Calculated properties

Compound; Symmetry; System; Functional; Remark; Result
triclinic Dy2Cu(SO4)2(TeO3)2; #2; (011) surface plane, outermost layer half a plane of O, subsurface half a plane of S2O2, O, half a plane of O and Dy; r²SCAN; -; shift of the outer O atoms toward the vacuum, relative to the slab midplane -0.09 Å
monoclinic CaMgGe2O6; #15; nitrogen at the oxygen position (N_O), Wyckoff position 8f (0.14, 0.03, 0.01); r2SCAN with HSE06 band edges; -; "number of unpaired electrons (q = +3) 0.00; number of unpaired electrons (q = +1) 0.00; number of unpaired electrons (q = 0) 1; number of unpaired electrons (q = -1) 0.00"
monoclinic Cu2Al2Te3S; #5; vacant sulfur site (Va_S), under the most favorable growth conditions for the defect; r2SCAN+rVV10 with HSE06 band edges; -; "defect formation energy ΔH_D,q (q = 0, E_F = E_V) 2.02 eV; defect formation energy ΔH_D,q (q = -1, E_F = E_V) 3.42 eV; defect formation energy ΔH_D,q (q = -2, E_F = E_V) 5.20 eV; defect formation energy ΔH_D,q (q = -3, E_F = E_V) 7.93 eV"
V0.125Sn0.875O2; #65; disordered solid solution; r2SCAN+U; The cell didn't keep the structure that is given, since the atoms of one kind of site moved 0.13 Å together, so its values are those of a distorted form; average volume per atom 11.8 Å^3/atom